First-principles data

* Sn3GeO8 (Immm), -1.6% biaxial strain in the (001) plane: HSE06 strong optical absorption onset E_onset at 10 μm⁻¹ 5.486 eV, reflectance (589 nm) 9.143 %, 589 nm refractive index 1.867, optical extinction coefficient at a wavelength of 589 nm 0.000, 193 nm refractive index 2.071, optical extinction coefficient at a wavelength of 193 nm 0.220
* tetragonal K2MgCl2I2 (#139), at p = 1.5 GPa: PBEsol strong optical absorption onset E_onset at 10 μm⁻¹ 5.102 eV, reflectance (589 nm) 10.97 %, 589 nm refractive index 1.991, optical extinction coefficient at a wavelength of 589 nm 0.000, 193 nm refractive index 2.651, optical extinction coefficient at a wavelength of 193 nm 1.490
* AgBC4N4 (P-43m): HSE03 strong optical absorption onset E_onset at 10 μm⁻¹ 5.782 eV, reflectance (589 nm) 5.417 %, 589 nm refractive index 1.607, optical extinction coefficient at a wavelength of 589 nm 0.000, 193 nm refractive index 1.732, optical extinction coefficient at a wavelength of 193 nm 0.657
* tetragonal MoSn2O6 (#136): r2SCAN strong optical absorption onset E_onset at 10 μm⁻¹ 3.397 eV, reflectance (589 nm) 15.62 %, 589 nm refractive index 2.306, 193 nm refractive index 2.049, optical extinction coefficient at a wavelength of 193 nm 0.774
* lithium niobate-type zinc metagermanate: HSE06 strong optical absorption onset E_onset at 10 μm⁻¹ 5.016 eV, reflectance (589 nm) 10.60 %, 589 nm refractive index 1.965, optical extinction coefficient at a wavelength of 589 nm 0.000, 193 nm refractive index 2.195, optical extinction coefficient at a wavelength of 193 nm 0.295
* MoPF6 (R-3): HSE06 strong optical absorption onset E_onset at 10 μm⁻¹ 4.070 eV, reflectance (589 nm) 8.592 %, 589 nm refractive index 1.829, optical extinction coefficient at a wavelength of 589 nm 0.000, 193 nm refractive index 1.564, optical extinction coefficient at a wavelength of 193 nm 0.732
* monoclinic LiSeAsS (#8), ε_biax = -1% in the (100) plane: MN12-SX strong optical absorption onset E_onset at 10 μm⁻¹ 1.002 eV, reflectance (589 nm) 38.30 %, 589 nm refractive index 2.736, optical extinction coefficient at a wavelength of 589 nm 1.944, 193 nm refractive index 2.009, optical extinction coefficient at a wavelength of 193 nm 1.435
* PbHg2Zn3Se6 (Pmm2), on the lattice of CdHg2Zn3Se6: HSE06 strong optical absorption onset E_onset at 10 μm⁻¹ 2.473 eV, reflectance (589 nm) 25.25 %, 589 nm refractive index 3.001, optical extinction coefficient at a wavelength of 589 nm 0.225, 193 nm refractive index 2.322, optical extinction coefficient at a wavelength of 193 nm 1.666
* triclinic InSO3H (#2), lattice fixed to that of InSeO3H: HSE06 strong optical absorption onset E_onset at 10 μm⁻¹ 4.549 eV, reflectance (589 nm) 10.24 %, 589 nm refractive index 1.941, optical extinction coefficient at a wavelength of 589 nm 0.000, 193 nm refractive index 2.236, optical extinction coefficient at a wavelength of 193 nm 0.553
* monoclinic Li4CdN2 (#12), ε_biax = -1.2% in the (0001) plane: MN15-L strong optical absorption onset E_onset at 10 μm⁻¹ 2.174 eV, reflectance (589 nm) 29.42 %, 589 nm refractive index 3.319, 193 nm refractive index 1.348, optical extinction coefficient at a wavelength of 193 nm 1.133
* Sc4TeSe5 (C2): PBEsol strong optical absorption onset E_onset at 10 μm⁻¹ 1.379 eV, reflectance (589 nm) 41.00 %, 589 nm refractive index 3.853, optical extinction coefficient at a wavelength of 589 nm 1.603, 193 nm refractive index 1.570, optical extinction coefficient at a wavelength of 193 nm 1.597
* triclinic Mg2ZnCdO4 (#1), ordered, space group P1: B1WC strong optical absorption onset E_onset at 10 μm⁻¹ 4.337 eV, reflectance (589 nm) 10.15 %, 589 nm refractive index 1.935, optical extinction coefficient at a wavelength of 589 nm 0.000, 193 nm refractive index 2.132, optical extinction coefficient at a wavelength of 193 nm 0.516
* monoclinic Ag2CdSiS2Se2 (#5), ε_biax = -1.6% in the (001) plane: HSE06 strong optical absorption onset E_onset at 10 μm⁻¹ 3.386 eV, reflectance (589 nm) 19.45 %, 589 nm refractive index 2.572, optical extinction coefficient at a wavelength of 589 nm 0.110, 193 nm refractive index 2.276, optical extinction coefficient at a wavelength of 193 nm 1.435
* BaAg2TiSSe3 (Cm): r2SCAN strong optical absorption onset E_onset at 10 μm⁻¹ 1.628 eV, reflectance (589 nm) 27.58 %, 589 nm refractive index 2.914, optical extinction coefficient at a wavelength of 589 nm 0.881, 193 nm refractive index 1.900, optical extinction coefficient at a wavelength of 193 nm 1.433
* tetragonal LiAlSnSe4 (#82): HSE06 strong optical absorption onset E_onset at 10 μm⁻¹ 3.213 eV, reflectance (589 nm) 18.39 %, 589 nm refractive index 2.501, optical extinction coefficient at a wavelength of 589 nm 0.000, 193 nm refractive index 2.456, optical extinction coefficient at a wavelength of 193 nm 1.844
* rhombohedral GaAl4P4As (#160), +3.6% [0001]/[11-20] shear strain: mBJ strong optical absorption onset E_onset at 10 μm⁻¹ 3.722 eV, reflectance (589 nm) 24.07 %, 589 nm refractive index 2.926, optical extinction coefficient at a wavelength of 589 nm 0.000, 193 nm refractive index 1.896, optical extinction coefficient at a wavelength of 193 nm 2.973
* rhombohedral Lu2MoWN6 (#146): r2SCAN strong optical absorption onset E_onset at 10 μm⁻¹ 1.936 eV, reflectance (589 nm) 42.46 %, 589 nm refractive index 4.517, 193 nm refractive index 2.264, optical extinction coefficient at a wavelength of 193 nm 1.557
* trigonal Se (P3121): mBJ (remark: doubtful: the result may owe much to the strain of another method's geometry) strong optical absorption onset E_onset at 10 μm⁻¹ 2.290 eV
* tetragonal Rb2VSeCl5 (#107): r2SCAN strong optical absorption onset E_onset at 10 μm⁻¹ 1.683 eV, reflectance (589 nm) 25.48 %, 589 nm refractive index 2.359, optical extinction coefficient at a wavelength of 589 nm 1.175, 193 nm refractive index 1.363, optical extinction coefficient at a wavelength of 193 nm 0.369
* Ni2In-type calcium hydride, starting from the P63/mmc structure: r2SCAN strong optical absorption onset E_onset at 10 μm⁻¹ 2.988 eV, reflectance (589 nm) 16.16 %, 589 nm refractive index 2.344, optical extinction coefficient at a wavelength of 589 nm 0.000, 193 nm refractive index 1.251, optical extinction coefficient at a wavelength of 193 nm 1.795
* 4H-SnS2 (P63mc), at 2 GPa: r²SCAN+rVV10 strong optical absorption onset E_onset at 10 μm⁻¹ 2.554 eV, reflectance (589 nm) 27.63 %, 589 nm refractive index 3.216, optical extinction coefficient at a wavelength of 589 nm 0.040, 193 nm refractive index 2.466, optical extinction coefficient at a wavelength of 193 nm 2.401 [lab value: SnS2 (P-3m1) at ambient pressure: refractive index = 2.16 (along c)]
* double perovskite Sr2AlTaO6 (Fm-3m), +2% uniaxial strain along [110], other dimensions held: HSE06 strong optical absorption onset E_onset at 10 μm⁻¹ 5.461 eV, reflectance (589 nm) 11.61 %, 589 nm refractive index 2.034, optical extinction coefficient at a wavelength of 589 nm 0.000, 193 nm refractive index 2.088, optical extinction coefficient at a wavelength of 193 nm 1.616
* monoclinic lead magnesium tungstate (#14): PBEsol strong optical absorption onset E_onset at 10 μm⁻¹ 2.944 eV, reflectance (589 nm) 25.32 %, 589 nm refractive index 3.026, optical extinction coefficient at a wavelength of 589 nm 0.001, 193 nm refractive index 2.083, optical extinction coefficient at a wavelength of 193 nm 1.740
* rhombohedral AuRhO2 (#166), +5.4% [1-100]/[0001] shear strain: mBJ strong optical absorption onset E_onset at 10 μm⁻¹ 1.919 eV, reflectance (589 nm) 36.80 %, 589 nm refractive index 3.812, optical extinction coefficient at a wavelength of 589 nm 0.985, 193 nm refractive index 1.822, optical extinction coefficient at a wavelength of 193 nm 1.061
* B6NP5 (Pmm2), -1.5% biaxial strain in the (001) plane: PBEsol strong optical absorption onset E_onset at 10 μm⁻¹ 3.442 eV, reflectance (589 nm) 28.87 %, 589 nm refractive index 3.321, optical extinction coefficient at a wavelength of 589 nm 0.051, 193 nm refractive index 3.328, optical extinction coefficient at a wavelength of 193 nm 3.499
* Ti4Co3IrAs4 (P-43m): HSE06 strong optical absorption onset E_onset at 10 μm⁻¹ 2.717 eV, reflectance (589 nm) 39.39 %, 589 nm refractive index 4.370, 193 nm refractive index 1.713, optical extinction coefficient at a wavelength of 193 nm 2.128
* tetragonal lithium barium orthosilicate (#121), ε_biax = -2% in the (100) plane: r2SCAN strong optical absorption onset E_onset at 10 μm⁻¹ 6.745 eV, reflectance (589 nm) 7.613 %, 589 nm refractive index 1.762, optical extinction coefficient at a wavelength of 589 nm 0.000, 193 nm refractive index 2.154, optical extinction coefficient at a wavelength of 193 nm 0.083
* rhombohedral CaZnCdSO6 (#146): r2SCAN (remark: doubtful: the cells may differ in a second way, such as a distortion that only some of them made, so their differences needn't come from the stated change) strong optical absorption onset E_onset at 10 μm⁻¹ 4.576 eV
* trigonal Al7InN8 (#164): PBEsol strong optical absorption onset E_onset at 10 μm⁻¹ 4.881 eV, reflectance (589 nm) 18.57 %, 589 nm refractive index 2.514, optical extinction coefficient at a wavelength of 589 nm 0.000, 193 nm refractive index 3.446, optical extinction coefficient at a wavelength of 193 nm 1.278
* monoclinic Li2Ge2Te3 (#12): HSE06 strong optical absorption onset E_onset at 10 μm⁻¹ 1.545 eV, reflectance (589 nm) 50.07 %, 589 nm refractive index 4.569, optical extinction coefficient at a wavelength of 589 nm 2.364, 193 nm refractive index 1.356, optical extinction coefficient at a wavelength of 193 nm 1.947
* tetragonal Sr2FeAsO6 (#87), ferromagnetic configuration: evGW@r²SCAN strong optical absorption onset E_onset at 10 μm⁻¹ 5.418 eV, reflectance (589 nm) 12.29 %, 589 nm refractive index 2.079, optical extinction coefficient at a wavelength of 589 nm 0.000, 193 nm refractive index 2.550, optical extinction coefficient at a wavelength of 193 nm 1.246
* tetragonal vanadyl arsenate (#129), lattice fixed to that of VPO5: TASK strong optical absorption onset E_onset at 10 μm⁻¹ 3.718 eV, reflectance (589 nm) 13.06 %, 589 nm refractive index 2.132, optical extinction coefficient at a wavelength of 589 nm 0.000, 193 nm refractive index 2.717, optical extinction coefficient at a wavelength of 193 nm 0.795